Computed values

r2SCAN on HSE06 geometries gives interstitial N in bixbyite In2O3 in Ia-3 (charge +1, spin 1, about C1 symmetry, nucleus: In with 6 O at 2.07 to 2.25 Å, 2.94 Å from the atom with the most spin) a ¹¹⁵In nuclear quadrupole coupling constant of 241 MHz and a net spin within the atom's Voronoi cell of 0.011 electrons.

PBEsol on HSE06 geometries gives a native O interstitial (O_i) in InGaZnO4 in P2/m, monoclinic (Ga and Zn ordered in rows, charge -1, spin 1/2, about Cs symmetry, nucleus: In with 7 O at 2.17 to 2.36 Å, 3.94 Å from the atom with the most spin) (remark: this charge is never the stable one; the state is in doubt) a ¹¹⁵In nuclear quadrupole coupling constant of 172 MHz and a net spin within the atom's Voronoi cell of 0.001 electrons.